Calculated properties

Calculations on a N5Nb2Zr3(100) slab [#12] (9.2 Å thick) with DFT (PBEsol) yield a γ_surf of 2.8 J/m2.
Calculations on an InY8Zn2(110) slab [#12] (14.4 Å thick) with PET-MAD-S 1.6 (machine-learned potential) yield a γ_surf of 1.1 J/m2.
With optB86b-vdW, we obtain for a PdPtZn4(110) slab [#12] (13.4 Å thick) (remark: doubtful: it includes the strain energy of another functional's geometry) a γ_surf of 1.4 J/m2.
With N12, we obtain for a GaPdY2(110) slab [#123] (7.4 Å thick) (remark: doubtful: it includes the strain energy of another functional's geometry) a γ_surf of 1.3 J/m2.
With DFT (PBEsol), we obtain for the (100) surface of BaMgAuGa2 [Imm2] (4.5 Å film) a γ_surf of 0.8 J/m2.
With r2SCAN+D3(BJ), we obtain for a Be2MgTe3(010) slab [#9] (12.6 Å thick) a γ_surf of 0.5 J/m2.
With BLYP, we obtain for a NiPd2Te4(110) slab [#12] (7.6 Å thick) (remark: doubtful: it includes the strain energy of another functional's geometry) a γ_surf of 0.1 J/m2.
With DFT-LDA, we obtain for an AsN2SZr4(11-20) slab [#187] (8.4 Å thick) (remark: doubtful: it includes the strain energy of another functional's geometry) a γ_surf of 2.1 J/m2.
Calculations on the (11-20) surface of BaIrSbO6 [P312] (10.6 Å film) with GAM (remark: doubtful: it includes the strain energy of another functional's geometry) yield a γ_surf of 0.7 J/m2.
With DFT-LDA, we obtain for a La2NiO6Zn(11-20) slab [#148] (5.5 Å thick) (remark: doubtful: it includes the strain energy of another functional's geometry) a γ_surf of 1.4 J/m2.
With WC, we obtain for an AlBaGa3(100) slab [#107] (13.6 Å thick) (remark: doubtful: it includes the strain energy of another functional's geometry) a γ_surf of 0.8 J/m2.
Calculations on the (010) surface of Sc2Se3 [P21/m] (3.8 Å film) with DFT (PBEsol) yield a γ_surf of 0.5 J/m2.